- SiO2(101) (α-cristobalite, 4.9 single silanols/nm²), band of the Si-O stretch of OH bonded to Si (one mode per cell) at the reacting site after the step B-O-H* + Hf(NMe2)4 → B-O-Hf(NMe2)3* + HNMe2 (earlier: BCl3 binds at O-H and loses Cl as HCl, then H2O replaces the grafted group's Cl with OH, releasing HCl (twice)), 1.6 nm² per periodic cell: rev-vdW-DF2 (remark: the product may have lower forms) average bond length for the stretching mode 1.620 Å